F⁻-promoted aqueous Si-Si hydrolysis in Si(SiH3)F2-SiH3 (Si cluster model), 1 M etchant, 3 more waters treated explicitly, associative channel | ωB97M-V/C-PCM//B3LYP-D4 (remark: this method missed its lab check) | free energy of the pre-reaction complex with respect to the isolated reactants at 25 °C 17.7 kJ mol⁻¹ | Gibbs free energy of the first transition state (Si-O bond formation and 2 H transfers) relative to the separated reactants at 25 °C 38.9 kJ mol⁻¹ | G_rel of the 1st intermediate (adduct, T = 25 °C, referenced to separated reactants) 3.3 kJ mol⁻¹ | ΔG(separated reactants → TS2) for Si–Si bond cleavage at 25 °C 46.9 kJ mol⁻¹ | second-intermediate free energy referenced to the free reactants (bond broken, entering group bonded to the centre, 25 °C) 34.0 kJ mol⁻¹ | ΔG(separated reactants → product complex) at 25 °C -108.8 kJ mol⁻¹
the gas-phase silylation MoF5 + Si2H6 → Mo(SiH3)F4 + SiH3F | PBE0-D3(BJ)//ωB97X-D3(BJ) (remark: not checked against measurements) | reaction enthalpy ΔHr (298 K) -50.6 kJ mol⁻¹